Mo(N3)2N (#99) / GGA-PBEsol / E_f 0.33 eV atom⁻¹
MnInBO5 (#15) / r2SCAN+U / E_f -2.09 eV atom⁻¹
La3Rh2Pt (#194) / r²SCAN / E_f -0.96 eV atom⁻¹
Ti3Ru2Ir3Si2O20 (#35) / r2SCAN+U / E_f -2.13 eV atom⁻¹